{"formula": "hexagonal CRe2", "sg": "P6_3/mmc", "case": "(10-11) surface", "xc": "DFT-r2SCAN", "γ_surf [J m-2]": 3.84}
{"formula": "cubic Bi3O6Y", "sg": "Ia-3", "case": "(111) surface", "xc": "DFT-r2SCAN", "γ_surf [J m-2]": 0.29}